rev-vdW-DF2 on r2SCAN+rVV10 geometries run on amorphous phase of GeS₂, reaction Ge-S + NH3 → Ge-NH2 + H-S of one molecule with one Ge-S bond, attack on the Ge of an GeS3 unit at one 2.14 Å bond chosen for a low saddle point, leaving S shared by 2 Ge with a bridging angle of 100° (remark: not checked against measurements; a learned potential made the glass) finished: pre-reaction complex (PRC) formation energy from the free gas molecule and the empty glass host = -1.73 eV